Calculations on Ca2Ta2Ni11Pd (I4/mmm) with MACE-MPA-0 (machine-learned potential) yield an isotropic shear modulus μ (Hill approximation) of 56.98 GPa, an isotropic Young's modulus in the Voigt–Reuss–Hill (VRH) scheme of 149.3 GPa, a highest zone-center phonon frequency of the computed cell of 271.5 cm^-1, a ΔE_mix vs. P4/mmm CaTaPd6 and P4/mmm CaTaNi6 of 41.29 meV/atom, an isotropic Poisson ratio (VRH) of 0.310 and a longitudinal wave velocity of the polycrystalline aggregate of 4.770 km s⁻¹. With PET-OMat-S (machine-learned potential), we obtain for Cd2HgZn5S8 (Cm) an isotropic shear modulus μ (Hill approximation) of 25.19 GPa, an isotropic Young's modulus in the Voigt–Reuss–Hill (VRH) scheme of 66.45 GPa and an isotropic Poisson ratio (VRH) of 0.319. With GGA-PBEsol, we obtain for K2SrSnBr6 (R3) an isotropic shear modulus μ (Hill approximation) of 5.67 GPa, an isotropic Young's modulus in the Voigt–Reuss–Hill (VRH) scheme of 15.50 GPa, a C11 of 29.64 GPa and a C12 of 18.91 GPa. With PET-MAD-S 1.6 (machine-learned potential), we obtain for GaBP2 (Cmmm) an isotropic shear modulus μ (Hill approximation) of 65.76 GPa, an isotropic Young's modulus in the Voigt–Reuss–Hill (VRH) scheme of 163.6 GPa, a highest zone-center phonon frequency of the computed cell of 733.4 cm^-1, a ΔE_mix vs. P42/mnm GaP and P42/mnm BP of 151.8 meV/atom, an isotropic Poisson ratio (VRH) of 0.244 and a theoretical Vickers hardness (H_v, empirical model) of 9.929 GPa.